{"compound": "zavaritskite (BiOF)", "space_group": "P4/nmm", "method": "r²SCAN+D4", "crystallographic density D_x [g cm⁻³]": 9.40, "energy above the lowest-energy combination of other phases [meV/atom]": -28, "lab value": "density 9 g/cm³ (zavaritskite, measured specific gravity)"}
{"compound": "ReMnRh3", "space_group": "I4mm", "method": "r2SCAN meta-GGA", "crystallographic density D_x [g cm⁻³]": 13.16, "energy above the lowest-energy combination of other phases [meV/atom]": 68, "cohesive energy E_c [eV per atom]": 5.64, "density of states at the Fermi energy [per eV per atom]": 0.87}
{"compound": "Al(OH)2Cl·2H2O", "space_group": "C2/c", "method": "r²SCAN+rVV10", "crystallographic density D_x [g cm⁻³]": 1.81, "energy above the lowest-energy combination of other phases [meV/atom]": 8, "cohesive energy E_c [eV per atom]": 4.08}
{"compound": "Ru5Ir3B4", "space_group": "P-6m2", "method": "r2SCAN meta-GGA", "crystallographic density D_x [g cm⁻³]": 13.61, "energy above the lowest-energy combination of other phases [meV/atom]": 56, "cohesive energy E_c [eV per atom]": 6.66, "density of states at the Fermi energy [per eV per atom]": 0.52}